Density: theory against experiment

hexahydroborite (Ca[B(OH)4]2·2H2O). Calculations give 1.898 g/cm³ with derived from the RPA on the volume (on r2SCAN's orbitals) and 2 g/cm³ with r2SCAN+rVV10. Measurements give 1.88 g/cm³ (hexahydroborite, calculated from X-ray cell).

CuV2S4 (Fd-3m). Calculations give 4.266 g/cm³ with PBEsol, 4.07 g/cm³ with r²SCAN, 4.1 g/cm³ with PBE and 4.12 g/cm³ with r2SCAN+rVV10. Measurements give 4.12 g/cm³ (spinel, X-ray density).

AlB2-type YB2 (P6/mmm). Calculations give 5.04 g/cm³ with r²SCAN, 5.06 g/cm³ with PBE, 5.173 g/cm³ with PBEsol and 5.06 g/cm³ with r2SCAN+rVV10. Experiment gives 5.07 g/cm³ (AlB2 type, X-ray density).

scheelite-type LiLuF4. Calculations give 6.33 g/cm³ with r2SCAN+rVV10, 6.24 g/cm³ with r2SCAN+U, 6.31 g/cm³ with r2SCAN0, 6.219 g/cm³ with PBEsol, 6.14 g/cm³ with PBE0, 5.97 g/cm³ with PBE, 6.136 g/cm³ with HSE06 and 6.24 g/cm³ with r²SCAN. In the lab it is 6.15 g/cm³ and 6.186 g/cm³ (scheelite, 300 K).

K2Au2SnS4 (P-1). Calculations give 5.02 g/cm³ with r2SCAN+rVV10. Experiment gives 4.941 g/cm³ (triclinic, X-ray density).

Hg3Te2Br2 (I213). Calculations give 7.33 g/cm³ with r²SCAN, 6.92 g/cm³ with PBE, 7.61 g/cm³ with r2SCAN+D3, 7.7 g/cm³ with r2SCAN+rVV10, 7.53 g/cm³ with r2SCAN+D4 and 7.89 g/cm³ with HSE06+D3. In the lab it is 7.59 g/cm³ (cubic, calculated from X-ray cell).

C11b MoGe2. Calculations give 9 g/cm³ with PBEsol, 8.699 g/cm³ with PBE, 8.95 g/cm³ with r2SCAN+rVV10, 8.877 g/cm³ with r²SCAN and 8.95 g/cm³ with derived from the RPA on the volume (on r2SCAN's orbitals). Measurements give 8.91 g/cm³ (β, MoSi2 type, calculated from X-ray cell).

Ca2B2O5 (P21/c). Calculations give 2.79 g/cm³ with r²SCAN. Experiment gives 2.85 g/cm³.

Nb3SiTe6 (Pnma). Calculations give 6.74 g/cm³ with r2SCAN+D4 and 6.81 g/cm³ with r2SCAN+rVV10. Measurements give 6.991 g/cm³ (orthorhombic, single crystal, calculated from X-ray cell).

PuCl3 (P63/m). Calculations give 5.68 g/cm³ with r2SCAN+U, 5.71 g/cm³ with r²SCAN and 6.089 g/cm³ with PBEsol. In the lab it is 5.7 g/cm³ (hexagonal, 293 K).

Tl5Te3 (I4/mcm). Calculations give 9.513 g/cm³ with PBEsol, 9.19 g/cm³ with r2SCAN+rVV10, 8.87 g/cm³ with r²SCAN and 8.66 g/cm³ with PBE. Measurements give 9.29 g/cm³ (Cr5B3 type, X-ray density, X-ray diffraction).

La3InS6 (P21212). Calculations give 4.93 g/cm³ with r²SCAN. Experiment gives 4.97 g/cm³ (La3InS6 type, directly measured density).

half-Heusler ZrNiSn (F-43m). Calculations give 7.88 g/cm³ with r2SCAN+rVV10, 7.67 g/cm³ with PBE, 7.81 g/cm³ with r²SCAN, 7.978 g/cm³ with PBEsol, 7.88 g/cm³ with HSE06 and 7.87 g/cm³ with r2SCANh. In the lab it is 7.81 g/cm³ (MgAgAs type, X-ray density, X-ray powder diffraction).

NaInSi2O6 (C2/c). Calculations give 4.11 g/cm³ with HSE06, 3.97 g/cm³ with PBE, 4.13 g/cm³ with r²SCAN, 4.091 g/cm³ with PBEsol and 4.18 g/cm³ with r2SCAN+rVV10. Measurements give 4.13 g/cm³ (pyroxene, calculated from X-ray cell).

KTbO2 (R-3m). Calculations give 5.91 g/cm³ with r2SCANh, 5.89 g/cm³ with r²SCAN and 5.86 g/cm³ with HSE06. In the lab it is 5.84 g/cm³ (α-NaFeO2 type, X-ray density) and 5.79 g/cm³ (α-NaFeO2 type, powder, directly measured, not X-ray density).

antiperovskite Fe4N. Calculations give 7.24 g/cm³ with PBE, 7.537 g/cm³ with PBEsol and 7.24 g/cm³ with r²SCAN. Experiment gives 7212 kg/m³, or 7.212 g/cm³ (E2_1 cubic) and 7.21 g/cm³ (roaldite, γ').